formula; symmetry; system; theory; remark; result; experimental value
GaAg3Eu; I4mm, No. 107; -; PBEsol+U; -; magnetic moment per atom 1.46 μ_B/atom; -
Ba2SrO3; Cmcm; -; r²SCAN+D3(BJ); -; E_f -2.84 eV/atom; -
Cs6B2SO5; Pm, No. 6; -; r²SCAN; -; E_f -1.91 eV/atom; -
BiLaNa2TeS3; Pm, No. 6; ε = +1% along [001], all other strain components zero; HSE06; -; calculated bandgap energy 2.46 eV; -
AgRuZrMg; P4mm, No. 99; -; rSCAN; -; calculated bandgap energy 0.00 eV; -
Zn3NbMg2; P4/mmm, No. 123; -; r²SCAN; -; calculated bandgap energy 0.00 eV; -
Mg2PN3; Cmc2_1, No. 36; -1% biaxial strain parallel to (100); r²SCAN; -; calculated direct gap Eg,dir 5.068 eV; -
Pt4Al3Sn5; P-43m; -; r²SCAN; -; E_f -0.64 eV/atom; -
Ga2Ag2STe3; C2, No. 5; at p = 4.5 GPa; HSE06; without LO-TO splitting; top zone-centre optical mode 358 cm^-1; -
potassium sulfide; Pnma, No. 62; -; LDA; -; calculated direct gap Eg,dir 2.099 eV; -
Au2Ba4AsP; P2/m, No. 10; -; HISS; -; calculated bandgap energy 1.20 eV; -
wurtzite zinc sulfide; -; -; M06-SX; -; calculated bandgap energy 3.58 eV; band gap 3.91 eV (2H, 2 K, gap at Gamma)
Pb3MgS4; P3m1, No. 156; -; vdW-DF-cx; -; calculated bandgap energy 1.22 eV; -
VFeCoGe; F-43m; on the lattice of VFeCoSi; PBEsol; -; "mean nearest-neighbour (NN) spacing 2.419 Å; ⟨d⟩ from the Ge site to its 8 NNs 2.419 Å"; -
ordered InP0.8Sb0.2; Imm2, No. 44; -3.6% biaxial strain parallel to (100); MACE-MPA-0 (machine-learned potential); -; average volume per atom 27.1 A^3/atom; -
Ag2HgSiSeTe3; Cm; -; r²SCAN; -; K0 35 GPa; -
MnCu2SiSe4; I-42m, No. 121; -; r²SCAN+rVV10; -; largest local magnetic moment (spin contribution) 4.404 μ_B; -
HgAg2Br2I2; P1, No. 1; -; HSE06; -; lowest Γ-point phonon frequency excluding acoustic modes (imaginary reported as negative) 26.41 cm^-1; -
CaSrAsBr; R3m, No. 160; -; PBEsol; -; "lowest Γ-point phonon frequency excluding acoustic modes (imaginary reported as negative) 67.54 cm^-1; mean clamped-ion dielectric constant 6.178; directionally averaged lattice thermal conductivity κL at 300 K 1.313 W/(m·K); κL perpendicular to c at 300 K 1.490 W/(m·K); c-axis phonon thermal conductivity κph at T = 300 K 0.958 W/(m·K); κl,avg (300 K, no isotope scattering) 1.321 W/(m·K)"; -
Al5Zn3; R-3m, No. 166; -; PBEsol; doubtful; average DOS within approximately ±0.2 eV of the Fermi level 0.388 states/eV per atom; -
BiInY6O2; Fm-3m, No. 225; -; r²SCAN; -; average volume per atom 21.9 A^3/atom; -
ordered Sn0.4Ge0.6; C2/m, No. 12; -; r²SCAN+rVV10; -; average volume per atom 27.1 A^3/atom; -
4H-tin disulfide; -; +1% biaxial strain parallel to (0001); LDA; -; "strain energy per atom 1.959 meV per atom; mean in-plane stress σ∥ (positive = tensile) 1.399 GPa"; -
Ga2Al4SbAs5; R3, No. 146; -; PBEsol; -; E_f -0.33 eV/atom; -